DFT results

Compound & Space group & System & Method & Remark & Result & expt. \\
\hline
Mo2N & I41/amd & - & OFR2 & - & calculated band gap 0.0 eV & Mo2N (phase not stated): band gap = 0 eV (a metal, no gap) \\
CuGaSn & P4/nmm & - & optB86b-vdW & - & density of states within about 0.2 eV of the Fermi level 0.376 states/eV per atom & - \\
Al$_5$C$_3$N & P6$_3$mc & under uniaxial strain of -1% in the [11$\bar{2}$0] direction & PET-OMAD-S (machine-learned potential) & - & energy relative to the unstrained cell 0.893 meV/atom; uniaxial stress, positive in tension -2.518 GPa & - \\
Au$_2$As & Fm$\bar{3}$m & - & r2SCAN & - & density of states within about 0.2 eV of the Fermi level 0.308 states/eV per atom; mean Fermi velocity 8.064 10⁵ m/s; Drude plasma energy (mean over directions) 5.209 eV; resistivity times mean free path, ρλ (mean over directions) 15.56 10⁻¹⁶ Ω m² & - \\
HfPtPdCu & I-4m2 & - & AM05 & - & formation energy -0.8 eV per atom & - \\
KAuO$_2$ & Cmcm & - & PBEsol+D3(BJ) & doubtful: it relaxed to a cell whose proportions differ from the given one's by over 8% & formation energy -0.8 eV per atom & - \\
CsLiSeO$_4$ & F$\bar{4}$3m & - & r2SCAN+D4 & - & static dielectric constant 6 & - \\
AgIrS$_2$ & R3m & - & RPA@r2SCAN & - & formation energy -0.3 eV per atom & - \\
AgScZr$_2$ & P4mm & - & LAK & - & density of states within about 0.2 eV of the Fermi level 1.254 states/eV per atom; mean Fermi velocity 2.206 10⁵ m/s & - \\
PbAg$_2$SiS$_3$Se & P1 & - & PBEsol & - & hole mass (harmonic mean over directions) 0.534 m_e; shear modulus (Hill average) 13.96 GPa; Young's modulus (Hill average) 37.64 GPa; Poisson's ratio (Hill average) 0.348; longitudinal speed of sound in a polycrystal 3.193 km/s & - \\
Na$_3$Ag$_3$Sb$_2$ & R$\bar{3}$m & - & HSE06 & without LO-TO splitting & highest zone-center phonon 215 cm⁻¹ & - \\
Ga$_2$STe$_2$ & Cc & - & r2SCAN & - & electron effective mass 0.34 electron masses & - \\
Ti2In & Cmcm & -1.5% biaxial strain in the (001) plane & PET-OMat-S (machine-learned potential) & - & energy relative to the unstrained cell 5.355 meV/atom; mean in-plane stress, positive in tension -3.216 GPa & - \\
Mg$_7$BeSe$_8$ & P3m1 & - & PBEsol & - & static dielectric constant 8 & - \\
Zr$_2$P$_2$TeSe & Imm2 & - & PBEsol & - & highest zone-centre vibration of the computed cell 343.8 cm⁻¹ & - \\
AlBAs$_2$ & P$\bar{4}$m2 & - & AFQMC & - & cohesive energy 4.071 eV/atom & - \\
Ti$_2$CAs & R3m & - & SevenNet-0 (machine-learned potential) & without LO-TO splitting & highest zone-center phonon 531 cm⁻¹ & - \\
CSi3 & P-6m2 & +0.75% biaxial strain in the (0001) plane & HSE06 & - & calculated band gap 0.0 eV & - \\
GaAl$_2$N$_3$ & P6$_3$mc & - & PBEsol & - & lowest optical phonon at the zone centre (negative if imaginary) 87.91 cm⁻¹; mean lattice thermal conductivity at 300 K 149.8 W/(m K); lattice thermal conductivity across the c axis at 300 K 180.7 W/(m K); lattice thermal conductivity along the c axis at 300 K 87.82 W/(m K); mean lattice thermal conductivity at 300 K with a single isotope of each element 156.9 W/(m K) & - \\
MgLa$_2$HfO$_6$ & C2/m & - & MACE-MPA-0 (machine-learned potential) & - & lowest optical phonon at the zone centre (negative if imaginary) 60.68 cm⁻¹ & - \\
Sr$_3$BSbO$_3$ & P6$_3$/mmc & - & LDA & doubtful: it includes the strain energy of another functional's geometry & formation energy -2.6 eV per atom & - \\
V$_2$Ni & Fmmm & - & r2SCAN & - & volume 12 Å³ per atom & - \\
Ca$_2$Mg$_4$PdPt$_3$ & Amm2 & - & PBEsol & - & volume 20 Å³ per atom & - \\
Ti$_6$Nb$_4$CoPd & I4/mmm & - & optB86b-vdW & doubtful: it includes the strain energy of another functional's geometry & formation energy -0.1 eV per atom & - \\